{"formula": "H-terminated Si(110) (one H per surface Si atom)", "case": "etch step H2O2(g) → H2O (near the surface, with no covalent bond to it) + O (on the site's own Si and its neighbour Si), with the surface's Si-Si (the named bond) parted (the first reaction of H2O2 near the Si-Si chain bond of (*Si)(*SiH)SiF2; once the site has reacted with 1 HF), 1.25 nm² surface cell", "xc": "HSE06-D3(BJ)//r2SCAN+rVV10", "remark": "not checked against measurements", "energy of adsorption before reaction (negative = favourable) [eV]": -0.28, "E(product) − E(separated reactants) [eV]": -5.47}
{"formula": "SiO2(101) surface (α-cristobalite) bearing 4.9 OH/nm² as single silanols", "case": "reaction O-SiMe3* + H2O2 → O-SiMe2(OMe)* + H2O (oxidant's insertion; following O-H* + SiMe3(NMe2) → O-SiMe3* + HNMe2; the grafted Si is bonded to one O of the surface), 1.63 nm² surface cell", "xc": "HSE06-D3(BJ)//r2SCAN+rVV10", "remark": "not checked against measurements", "ΔE_ads before reaction (negative if bound) [eV]": -0.71, "net reaction energy including product desorption, from separated reactants to separated products [eV]": -3.56, "E_rxn at the most stable site found (separated products vs. separated reactants) [eV]": -3.78, "reaction energy ΔE, separated reactants → adsorbed products (before desorption) [eV]": -4.23, "energy cost of desorbing the gaseous product from the surface [eV]": 0.66}
{"formula": "2×1 reconstruction of the clean Si(001) surface", "case": "reaction SiH4(g) → SiH3* + H* (dissociative adsorption) at neighbouring atoms of two dimers in one row (bare Ge and bare Ge), 2.36 nm² surface cell", "xc": "rev-vdW-DF2//r2SCAN+rVV10", "remark": "not checked against measurements", "ΔE_ads before reaction (negative if bound) [eV]": -0.32}